Calculated properties

We ran DFT-HSE06 on Nb on Hf's site next to Si on Hf's site in monoclinic HfO2 (space group P21/c) (charge -2, spin 1/2, about C1 symmetry, nucleus: O with 3 Hf at 2.07 to 2.13 Å, 3.94 Å from the atom with the most spin) (remark: may be spin-contaminated) and found that its p-orbital spin population in the atom's PAW sphere is -0.019 electrons.
When a nearest-neighbor Vac_N–Ga_Al pair in wurtzite aluminum nitride (charge +2, spin 1/2, about Cs symmetry, nucleus: N with 4 Al at 1.84 to 1.92 Å, 3.71 Å from the atom with the most spin, mean of 2 alike) is calculated with DFT-HSE06, the p-orbital spin population in the atom's PAW sphere is 0.019 electrons.
We ran DFT-HSE06 on a nearest-neighbor Vac_O–S_O pair in wurtzite zinc oxide (space group P6_3mc) (charge +1, spin 1/2, about Cs symmetry, nucleus: O with 4 Zn at 1.93 to 2.00 Å, 3.71 Å from the atom with the most spin, mean of 2 alike) (remark: this charge is never the stable one) and found that its p-orbital spin population in the atom's PAW sphere is 0.017 electrons.
When Si on Al's site next to Si on Al's site in alpha-Al2O3 (space group R-3c) (charge +1, spin 1/2, about C1 symmetry, nucleus: O with 3 Al at 1.81 to 1.91 Å, 2.29 Å from the atom with the most spin) is calculated with DFT-HSE06 (remark: this charge is never the stable one), the p-orbital spin population in the atom's PAW sphere is 0.060 electrons.
We ran DFT-HSE06 on Sb on Hf's site in HfZrO4 (space group Pc) (polar orthorhombic phase, Hf and Zr in alternate (001) planes, charge 0, spin 1/2, about C1 symmetry, nucleus: O with 1 Sb at 2.04 Å, 1 Hf at 2.13 Å and 1 Zr at 2.17 Å, 2.04 Å from the atom with the most spin) (remark: this charge is never the stable one) and found that its p-orbital spin population in the atom's PAW sphere is 0.108 electrons.
When a nearest-neighbor N_O–Al_Si pair in Si2N2O (disilicon dinitride oxide) (space group Cmc2_1) (charge 0, spin 1, about C1 symmetry, nucleus: N with 3 Si at 1.70 to 1.73 Å, 2.71 Å from the atom with the most spin) is calculated with DFT-HSE06, the p-orbital spin population in the atom's PAW sphere is 0.041 electrons.
When O on N's site next to interstitial H in h-BN (space group P63/mmc) (at the measured lattice, charge +1, spin 1/2, about Cs symmetry, nucleus: O with 3 B at 1.47 to 1.55 Å, part of the defect, 2.21 Å from the atom with the most spin) is calculated with DFT-HSE06, the p-orbital spin population in the atom's PAW sphere is 0.030 electrons.
We ran DFT-HSE06 on a nearest-neighbor Li_i–Fe_Ga pair in wurtzite gallium nitride (charge +1, spin 5/2, about Cs symmetry, nucleus: N with 3 Ga at 1.94 to 1.95 Å and 1 Fe at 1.96 Å, 1.96 Å from the atom with the most spin, mean of 2 alike) and found that its p-orbital spin population in the atom's PAW sphere is 0.105 electrons.
We ran DFT-HSE06 on a nearest-neighbor Li_i–N_O pair in α-quartz silica (charge -1, spin 1/2, about C1 symmetry, nucleus: O with 2 Si at 1.61 to 1.63 Å, 3.29 Å from the atom with the most spin) (remark: this charge is never the stable one) and found that its p-orbital spin population in the atom's PAW sphere is 0.008 electrons.
When Hf on Ge's site next to interstitial H in α-quartz GeO2 (space group P3121) (charge 0, spin 1/2, about C1 symmetry, nucleus: O with 2 Ge at 1.73 to 1.76 Å, 1.76 Å from the atom with the most spin) is calculated with DFT-HSE06 (remark: this charge is never the stable one), the p-orbital spin population in the atom's PAW sphere is 0.042 electrons.
We ran DFT-HSE06 on Cd on Si's site in β-Si3N4 (space group P63/m) (charge 0, spin 1, about Cs symmetry, nucleus: N with 2 Si at 1.73 Å and 1 Cd at 2.10 Å, with the most spin) and found that its p-orbital spin population in the atom's PAW sphere is 0.492 electrons.
When a nearest-neighbor N_O–Li_Mg pair in B1 magnesium oxide (charge 0, spin 1, about C2v symmetry, nucleus: O with 5 Mg at 2.06 to 2.09 Å and 1 Li at 2.16 Å, 2.98 Å from the atom with the most spin, mean of 4 alike) is calculated with DFT-HSE06, the p-orbital spin population in the atom's PAW sphere is 0.027 electrons.
When Ca on Ga's site next to interstitial Ga in β-Ga2O3 (space group C2/m) (charge +1, spin 1/2, on the Ga site with 6 O at a mean 2.00 Å, about C1 symmetry, nucleus: O with 3 Ga at 1.82 to 1.84 Å, 1.82 Å from the atom with the most spin) is calculated with DFT-HSE06 (remark: this charge is never the stable one), the p-orbital spin population in the atom's PAW sphere is 0.036 electrons.
When a nearest-neighbor Nb_Sn–Al_Sn pair in rutile tin dioxide (space group P4_2/mnm) (charge +1, spin 1/2, about Cs symmetry, nucleus: O with 1 Al at 2.03 Å and 2 Sn at 2.22 to 2.25 Å, with the most spin) is calculated with DFT-HSE06, the p-orbital spin population in the atom's PAW sphere is 0.700 electrons.
When a nearest-neighbor Ti_Zr–N_O pair in monoclinic zirconia (space group P2_1/c) (charge +2, spin 1/2, on the O site with 3 Zr at a mean 2.09 Å, about C1 symmetry, nucleus: O with 1 N at 1.36 Å, 2 Zr at 2.26 to 2.28 Å and 1 Ti at 2.28 Å, 1.36 Å from the atom with the most spin) is calculated with DFT-HSE06, the p-orbital spin population in the atom's PAW sphere is 0.087 electrons.